wurtzite Zn0.67Mg0.33O:La with 4.17% cation-site substitution and 2.08% of cation sites vacant for charge compensation, stress-free, one quasi-random Zn29Mg16La2O48 cell by PBEsol (remark: the same calculation in HSE06 missed its lab check) => computed energy band gap (counting any defect levels) 1.5 eV
amorphous Ga-Zn oxide (Ga:Zn = 1:2), O atom (bonded to 1 Ga and 2 Zn; 2.96 Å from the defect) at an O vacancy (charge 0; the missing O was bonded to 1 Ga and 3 Zn; nearest metals Zn at 1.7 Å, Zn at 1.8 Å, Zn at 1.9 Å, Ga at 3.0 Å and Zn at 3.2 Å) by HSE06 on r2SCAN geometries (remark: such values missed their lab check; a learned potential made the glass; includes a lasting rearrangement of the glass) => C_Q(¹⁷O) 5.23 MHz
I/θ-CuAl2(101) (Al/Cu-terminated), atomic adlayer, 1.41 nm² cell by r2SCAN+rVV10//rev-vdW-DF2 (remark: not checked against measurements; the surface itself rearranges) => mean formation energy per adsorbate at 5.7 per nm², against I2(g) -1.81 eV, mean formation energy per adsorbate at 7.1 per nm², against I2(g) -1.59 eV
tetragonal TiSrO3 (I4/mcm), point defect Ir_Ti, charge +2, spin 3/2, about C1 symmetry, nucleus: Ir with 6 O at 1.89 to 1.92 Å, part of the defect and with the most spin by PBEsol on HSE06 geometries (remark: some of the distortion may be the host's own) => Voronoi spin population of the atom 1.368 electrons
rutile-type GeO2(110) slab with 2.8 HCl per nm² adsorbed on its originally bare surface, 1.07 nm² cell by r2SCAN+rVV10 (remark: sensitive to the slab's thickness) => HOMO level of the slab's upper half relative to vacuum -8.24 eV, vacuum-referenced CBM projected on the upper half of the slab -5.00 eV
RhAl intermetallic (Pm-3m), in tension along [100], other stresses relaxed by r²SCAN (remark: past the first instability in r2SCAN) => transverse strain along [010] at 57.5% tensile strain -11.3 %, transverse strain along [010] at 60% tensile strain -11.5 %, transverse strain along [010] at 62.5% tensile strain -11.7 %
Si on C's site near the interface of nitrided SiO2 on the polar faces of 4H-SiC, 6.4 Å into the 4H-SiC from interface 1, the Si face, (0001), of 4H-SiC against nitrided SiO2, at a site bonded to 4 Si by TASK (remark: one site in one model; the same calculation in HSE06 missed its lab check) => disproportionation energy U_eff for 2 D^q → D^(q+1) + D^(q−1), q = +1 0.47 eV
amorphous phase of In-Ga-Zn-O with 1:3:6 cation stoichiometry, In atom (bonded to 5 O; 3.96 Å from the defect) at an O vacancy with one H 2.9 Å away (charge -1; as H on metal; the missing O was bonded to 1 Ga and 2 Zn; the metals nearest to the vacant site are Ga at 1.5 Å, Zn at 1.7 Å, Zn at 1.8 Å, Zn at 2.7 Å and Ga at 3.3 Å) by r²SCAN (remark: such values missed their lab check, which had only other elements; a learned potential made the glass; metals trap two of the electrons, and in HSE06 such forms are almost never as stable as charge +1) => ¹¹⁵In quadrupolar coupling constant C_Q 194 MHz, η_Q 0.73
Si2Cl6* → SiCl2SiCl3* + Cl* on Si-terminated IrSi(011) (b < a < c) with 10.2 P nm⁻² preadsorbed, 1.57 nm² cell by RPBE//rev-vdW-DF2 (remark: the saddle has no imaginary mode on a rigid slab; DFT didn't follow the whole path; it binds differently on the clean surface) => difference in gas-referenced transition-state energy between the covered and clean surfaces (covered − clean) 0.09 eV
SiO2(101) (α-cristobalite, 4.9 single silanols/nm²), band of the O-H stretch of hydrogen-bonded OH bonded to Si (one mode per cell) at the reacting site after the step O-SiMe3* + MoO2Cl2 → O-MoO2Cl* + SiMe3Cl (earlier: SiMe3(NMe2) binds at O-H and loses NMe2 as HNMe2), 1.6 nm² cell by r2SCAN+rVV10 (remark: not checked against measurements; the product may have lower forms) => infrared intensity I_⊥ (per cell, field perpendicular to the surface plane) 140 km/mol
TiSi2 (Cmcm), C49 structure, axes a < c < b, in tension along [010], other stresses relaxed by r²SCAN => lateral strain normal to both the tensile axis and [100] at 26.2% elongation -3.9 %, lateral strain normal to both the tensile axis and [100] at 27.5% elongation -4.4 %
zinc-blende GaAs (F-43m), interstitial Ta, charge +2, spin 3/2, about Td symmetry, nucleus: Ga with 4 As at 2.44 to 2.48 Å, 4.72 Å from the atom with the most spin, mean of 12 alike by HSE06 (remark: the isotropic part lacks core polarization) => ⁶⁹Ga isotropic hyperfine coupling 7.49 MHz, anisotropic part (A∥ − a_iso)/2 of the ⁶⁹Ga hyperfine interaction 0.49 MHz